(C₆H₁₀N₂)(ClO₄)₂ (space group P1̄, No. 2) by r2SCAN+rVV10 shifted to the HSE06 gap => refractive index at long wavelengths 1.68, electronic permittivity 2.83, refractive index at 589 nm 1.71, birefringence at long wavelengths 0.173, birefringence at 589 nm 0.192, Abbe number 39
ZnCuSr₂O₂Se₂ (space group P3m1, No. 156) by r²SCAN => spin polarisation of current -45 %
BeGeAs₂ (space group I4̄2d, No. 122) by r²SCAN => field gradient Vzz (Be) -0.025 ×10²¹ V/m², field gradient's asymmetry (Be) 0.00, quadrupole coupling size (Be) 0.032 MHz, highest NQR line (Be) 0.016 MHz, field gradient Vzz (Ge) 0.32 ×10²¹ V/m², field gradient's asymmetry (Ge) 0.00
MnLuRbTe₃ (space group Cmcm, No. 63) by r2SCAN+rVV10 => mean Bader basin volume (Rb) 29.0 Å³, mean Bader basin volume (Lu) 15.8 Å³, mean Bader basin volume (Mn) 15.7 Å³, mean Bader basin volume (Te) 46.5 Å³
Pd₃Sr₃Sb (space group Cmcm, No. 63) by r²SCAN => absorption of a small sphere in water (400 to 700 nm) 25 μm²/μm³, absorption of a small sphere in water (700 to 1350 nm) 8.4 μm²/μm³
RuY₂GeSi (space group C2/m, No. 12) by r²SCAN => mean Bader basin volume (Y) 16.4 Å³, mean Bader basin volume (Ru) 22.2 Å³, mean Bader basin volume (Ge) 19.4 Å³, mean Bader basin volume (Si) 27.1 Å³
AgPdMgLa (space group R3m, No. 160) by r²SCAN => shear modulus 24.3 GPa, Young's modulus 64.8 GPa, Poisson ratio 0.33, density 6.82 g/cm³, hydrostatic bulk modulus 63.5 GPa, universal anisotropy index 0.10
MnRhO4 (space group I41md) by r2SCAN+U => site moments (Mn) 2.63 μB, site moments (Rh) -0.46 μB
ZnY₂Te₄ (space group Pnma, No. 62) by r2SCAN+rVV10 => mean Bader basin volume (Y) 16.4 Å³, mean Bader basin volume (Zn) 16.8 Å³, mean Bader basin volume (Te) 46.0 Å³
Cs2NaPuF6 (space group Fm-3m) by r2SCAN+U => mean Bader charge (Cs) 0.91 e, mean Bader charge (Na) 0.91 e, mean Bader charge (Pu) 2.25 e, mean Bader charge (F) -0.83 e
Tc₂ScU (space group P4/mmm, No. 123) by r²SCAN => wavelength (dip in reflectance) 440 nm, reflectance (dip in reflectance) 56 %
CsNaRe2O8 (space group P-3m1) by r²SCAN => electrons per atom (filled shells, Cs 5p) 6.0, band centre from the valence band top (filled shells, Cs 5p) -5.16 eV, electrons per atom (filled shells, Re 5d) 3.9, band centre from the valence band top (filled shells, Re 5d) -3.75 eV, electrons per atom (filled shells, O 2p) 4.7, band centre from the valence band top (filled shells, O 2p) -1.60 eV
InMn₂CsCl₆ (space group C2/c, No. 15) by r2SCAN+U+rVV10 => nearest neighbours (Mn–Cl) 2.32 Å, nearest neighbours (In–Cl) 2.98 Å, nearest neighbours (Cs–Cl) 3.46 Å
ordered Ni₃Ga₀.₂Al₀.₈ (space group P4/mmm, No. 123) by r²SCAN => volume 11.0 Å³ per atom
Sn₅MnCl₁₂ (space group C2/m, No. 12) by r2SCAN+U+rVV10 => energy of formation -1.14 eV per atom
ZnAu₃La (space group Pnma, No. 62) by r²SCAN => mean Bader charge (La) 1.69 e, mean Bader charge (Au) -0.68 e, mean Bader charge (Zn) 0.34 e
C₈H₁₂CuN₄O₆V₂ (space group P2₁/c, No. 14) by r2SCAN+rVV10 => electron mass within layers 9.9 m_e, electron density of states mass 7.3 m_e, effective density of conduction states at 300 K 5e+20 per cm³, distance to the next conduction band of its spin 0.00 eV, distance to the conduction bottom of the other spin 0.28 eV, hole mass within layers 41 m_e
Cu13SnVAs2S16 (space group Cc) by r²SCAN => band centre from the valence band top (filled shells, V 3d) -3.17 eV, electrons per atom (filled shells, As 4s) 1.6, band centre from the valence band top (filled shells, As 4s) -13.14 eV, electrons per atom (filled shells, As 4p) 2.7, electrons per atom (filled shells, S 3p) 4.8, band centre from the valence band top (filled shells, S 3p) -4.36 eV
TiTaS3 (space group P21/m) by r²SCAN => permittivity at 633 nm (ε1) 3.3, permittivity at 633 nm (ε2) 7.1
TaCoSr₃O₇ (space group Aea2, No. 41) by r2SCAN+U => distance to the next valence band of its spin 0.68 eV
LaKRb₂Br₆ (space group P2₁/c, No. 14) by r2SCAN+rVV10 => nearest neighbours (La–Br) 2.93 Å, nearest neighbours (K–Br) 3.17 Å, nearest neighbours (Rb–Br) 3.39 Å
ScMgCu (space group P-62m) by r²SCAN => theoretical band gap 0.00 eV
HfNpNa₂N₄ (space group P2/m, No. 10) by r²SCAN => energy above hull 0.0 meV/atom, cohesive energy 5.23 eV/atom, density 7.93 g/cm³, formation energy with spin-orbit coupling -1.260 eV/atom
SnBeTl₂S₄ (space group I4̄, No. 82) by r²SCAN => r2SCAN gap without the coupling 2.08 eV